First-principles data

Crystal & Space group & Case & Method & Remark & Result \\
\hline
TaVRhPt & Pmmm & - & DFT (r2SCAN) & - & mean Bader atomic volume of tantalum 13.4 Å³; mean Bader atomic volume of vanadium 10.1 Å³; mean Bader atomic volume of rhodium 16.8 Å³; mean Bader atomic volume of platinum 19.6 Å³ \\
Ti3SbN & Cmcm & - & DFT (r2SCAN) & - & C11 195 GPa; C12 123 GPa; C13 127 GPa; C22 173 GPa; C23 123 GPa; C33 290 GPa \\
LaSc2Pd9 & P4/mmm & - & DFT (r2SCAN) & - & PDOS(EF) of lanthanum 5d orbitals per eV per atom of La 0.46; PDOS(EF) of lanthanum 4f orbitals per eV per atom of La 0.031; PDOS(EF) of scandium 3d orbitals per eV per atom of Sc 0.33; PDOS(EF) of palladium 4d orbitals per eV per atom of Pd 0.25 \\
RhPt3Si4 & Pm & - & DFT (r2SCAN) & - & density of states at the Fermi level with spin-orbit coupling 0.23 per eV per atom; cohesion energy calculated with SO coupling 5.67 eV per atom \\
Ca2SnBi5 & Cmmm & - & r²SCAN+rVV10 & - & bulk elastic modulus 51 GPa \\
hafnium oxide (HfO2) & Pbcn & - & DFT (r2SCAN) & - & electron band mass 0.97 mₑ \\
BiIn4SnS8 & R3m & - & r²SCAN+rVV10 & elastically unstable & volumetric mass density 4.86 g cm⁻³ \\
K2PdSe2 & Immm & - & r²SCAN+rVV10 shifted to the HSE06 gap & - & long-wavelength refractive index 2.42; clamped-ion dielectric permittivity ε(∞) 5.88; real part of the complex refractive index at 589 nm 2.76; Δn (long-wavelength limit) 0.792; birefringence at a wavelength of 589 nm 1.232; threshold energy for direct absorption of 1 per micrometer 2.43 eV \\
AgPu(SO4)2 & C2/m & - & DFT (r2SCAN) & - & electron effective mass along b 6.1 mₑ; electron effective mass me* along the a direction 26 mₑ \\
Sn2TeSe2 & Immm & 119Sn Mössbauer spectrum & r²SCAN+rVV10 & - & Sn isomer shift δ (vs. CaSnO3 or SnO2) 2.59 mm/s; ΔEQ(Sn) -0.72 mm/s; zz component of the Sn electric-field-gradient tensor in its principal axis system 8.66 ×10²¹ V/m²; asymmetry parameter of the electric field gradient at Sn 0.11 \\
AcNpN3 & R-3c & - & DFT (r2SCAN) & - & volumetric mass density 10.9 g cm⁻³ \\
BaNi2Sb2 & C2/m & - & DFT (r2SCAN) & - & formation energy from the elements -0.60 eV per atom \\
ThAu2In & Fm-3m & - & DFT (r2SCAN) & - & PDOS(EF) of thorium 6d orbitals per eV per atom of Th 0.50; PDOS(EF) of thorium 5f orbitals per eV per atom of Th 0.40; PDOS(EF) of gold 5d orbitals per eV per atom of Au 0.065; PDOS(EF) of indium 5s orbitals per eV per atom of In 0.080; PDOS(EF) of indium 5p orbitals per eV per atom of In 0.49 \\
MoFe4 & I4/mmm & - & DFT (r2SCAN) & - & on-site magnetic moment m_Mo -0.43 μB \\
Sr3In2Ga4 & C2/m & - & DFT (r2SCAN) & - & PDOS(EF) of strontium 4d orbitals per eV per atom of Sr 0.43; PDOS(EF) of indium 5s orbitals per eV per atom of In 0.008; PDOS(EF) of indium 5p orbitals per eV per atom of In 0.48; PDOS(EF) of gallium 4s orbitals per eV per atom of Ga 0.008; PDOS(EF) of gallium 4p orbitals per eV per atom of Ga 0.34 \\
C6H10Cu2N20 & P2_1/c & - & hybrid DFT (HSE06) & - & theoretical minimum direct band gap 2.65 eV \\